Simulation summary

scalar-relativistic MP2 predicts that an isolated pair of neutral Cd and Os atoms (lowest electronic state found, head-on collision, by centre-of-mass energy) (remark: not checked against measurements) has an apsis of the collision at 300 eV of 0.982 Å. LAK on r2SCAN geometries predicts that an O atom (bonded to 1 In, 1 Ga and 2 Zn at 1.86 to 2.34 Å) in amorphous InGaZnO₄ with a low mass density of 5.24 g cm⁻³ (pristine, quenched model 5) (remark: such values missed their lab check; a learned potential made the glass) has an oxygen-17 quadrupolar coupling C_Q of 3.77 MHz. HSE06 (partly with r2SCAN force constants) + T-matrix and Boltzmann transport predicts that a rhodium atom occupying an aluminum lattice site in α-Al₂O₃ (R-3c) (uncharged defects, mean over crystal directions) (remark: the same calculation in r2SCAN missed its lab check) has a lattice heat conductivity for 1 × 10¹⁷ defects per cubic centimetre at 300 K of 37.3 W/mK, a 300 K lattice thermal conductivity at a defect density of 1E18 cm-3 of 37.2 W/mK, a phonon thermal conductivity at 300 K and a defect density of 1 × 10¹⁹ cm⁻³ of 36.3 W/mK, a phonon thermal conductivity at 300 K and a defect density of 1 × 10²⁰ cm⁻³ of 30.3 W/mK and a κ_lat(300 K) at a defect concentration of 1×10²¹ cm⁻³ of 16.6 W/mK. transition-state theory on r2SCAN-D4//PBE0-D3(BJ) predicts that the gas-phase reaction Al(iPr-amd)3 + H2O → Al(OH)(iPr-amd)2 + HiPr-amd (iPr-amd: N,N'-diisopropylacetamidinato) (remark: not checked against measurements; the barrier from the reactants' complex may be much higher) has a log10 of the pseudo-first-order rate coefficient (s⁻¹) at 200 °C under 100 Pa of the co-reactant of -3.1, a log10 of the pseudo-first-order rate coefficient (s⁻¹) at 300 °C under 100 Pa of the co-reactant of -2.2 and a log10 of the pseudo-first-order rate coefficient (s⁻¹) at 400 °C under 100 Pa of the co-reactant of -1.6. transition-state theory with Eckart tunneling on ωB97M-V//ωB97X-D3(BJ) predicts that the gas-phase reaction Ru(EtCp)2 + SiH(NH2)3 → RuH(EtCp) + Si(NH2)3(cyclo[C(CH2CH3)CHCHCHCH]) (second reactant: a molecular model of a hydride on nitride; surface modeled: silicon nitride) (remark: not checked against measurements; in ωB97M-V at 300 °C it's limited by the products' separation, so only an upper bound; another of the model's groups binds in the highest saddle, which may lie too low) has a log10 of the ratio of reaction rate to collision rate at 100 °C in the high-pressure limit of -47.2, a log10 of the ratio of reaction rate to collision rate at 200 °C in the high-pressure limit of -36.7, a log10 of the ratio of reaction rate to collision rate at 300 °C in the high-pressure limit of -29.9 and a log10 of the ratio of reaction rate to collision rate at 400 °C in the high-pressure limit of -25.2. LDA on PBEsol geometries gives a random distribution of interstitial boron in Ru (P6₃/mmc) (defect-to-lattice-site ratio 12.0:100) a N(E_F) of 0.81 states/(eV atom). DD-r2SCAN gives a carbon interstitial in beta-Ga₂O₃ (total magnetic moment 1 μB for q = +3 and 0 μB for q = +2, metastable configuration at q = +2) (remark: one charge is never the lowest (negative U)) a generalized coordinate change ΔQ, charge states +3/+2 of 5.56 amu^½ Å and a largest single-atom relaxation between charge states +3 and +2 of 0.65 Å. HSE06 on r2SCAN geometries gives an O atom (bonded to 2 In and 2 Ga; 3.75 Å from the defect) at an O vacancy (charge +2; the missing O was bonded to 1 In, 1 Ga and 1 Zn; nearest metals Zn at 2.1 Å, Ga at 2.7 Å, In at 2.9 Å, Zn at 3.4 Å and Ga at 3.5 Å) in amorphous multicomponent oxide with In, Ga and Zn cations in a mole ratio of 1:2:1 (remark: such values missed their lab check; a learned potential made the glass; includes a lasting rearrangement of the glass) an oxygen-17 quadrupolar coupling C_Q of 3.59 MHz.